Calculated properties

compound, space group, system, functional, remark, surface energy [J/m2]
(11-20) rhombohedral La2AsTe surface, "R-3m, No. 166", t_film = 11.0 Å, optB88-vdW, doubtful: it includes the strain energy of another functional's geometry, 1.08